α-cristobalite SiO2(101) surface with 4.9 NH2 groups per nm², etch step (*O)3Si(NH2) + HF(g) + HF(g) → (*O)2SiF(NH2) + *OH + HF(g) (HF breaking the Si-O back bond, with a second HF as the proton's relay), 1.63 nm² supercell by HSE06-D3(BJ)//r²SCAN+rVV10 (remark: r2SCAN+rVV10 missed its lab check on barriers; a higher saddle may lie on the way; the surface is metastable, as it has a lower form) -> activation barrier relative to the adsorbed reactants 1.63 eV, transition state energy E_TS referenced to the free reactants 0.23 eV, reverse barrier from the adsorbed products 0.35 eV
aqueous cleavage of the Si-O bond of Si(OH)F2-OH by two HF, associative reaction path, 1 M etchant as a preformed complex, 3 added explicit waters by PBE0-D3(BJ)/SMD//B3LYP-D4 (remark: this method missed its lab check; in ωB97M-V/SMD it lies below a neighboring minimum, so is no barrier from that side) -> TS2 free energy referenced to the free reactants (H-transfer step, T = 25 °C) 9.2 kJ/mol